First-principles data

PBEsol+DMFT run on RhNi4Al5 [P4/mmm, No. 123] finished: largest local d moment surviving at long times in the paramagnet = 0.041 μ_B, largest equal-time local magnetic moment of any d shell = 1.102 μ_B, effective mass enhancement = 1.155
PBEsol+DMFT run on TiCo3Al2 [P4/mmm, No. 123] finished: largest local d moment surviving at long times in the paramagnet = 0.285 μ_B, largest equal-time local magnetic moment of any d shell = 1.592 μ_B, effective mass enhancement = 1.522
PBEsol+DMFT run on Ti2AlN MAX phase finished: largest local d moment surviving at long times in the paramagnet = 0.096 μ_B, largest equal-time local magnetic moment of any d shell = 1.552 μ_B, effective mass enhancement = 1.166
PBEsol+DMFT run on PtNi5 [P-6m2, No. 187], ε_biax = -1.5% in the (0001) plane finished: largest local d moment surviving at long times in the paramagnet = 0.419 μ_B, largest equal-time local magnetic moment of any d shell = 1.049 μ_B, effective mass enhancement = 2.372
PBEsol+DMFT run on V4MgC2Sb [P-6m2, No. 187] finished: largest local d moment surviving at long times in the paramagnet = 0.226 μ_B, largest equal-time local magnetic moment of any d shell = 1.850 μ_B, effective mass enhancement = 1.276
PBEsol+DMFT run on MnFeCo2Ni6 [Pm, No. 6] finished: largest local d moment surviving at long times in the paramagnet = 2.954 μ_B, largest equal-time local magnetic moment of any d shell = 3.283 μ_B
PBEsol+DMFT run on Ti2IrSi2 [Immm, No. 71] finished: largest local d moment surviving at long times in the paramagnet = 0.160 μ_B, largest equal-time local magnetic moment of any d shell = 1.638 μ_B, effective mass enhancement = 1.139
PBEsol+DMFT run on NaRuF6 [R-3], +1% biaxial strain in the (0001) plane, other dimensions held finished: largest local d moment surviving at long times in the paramagnet = 2.561 μ_B, largest equal-time local magnetic moment of any d shell = 2.800 μ_B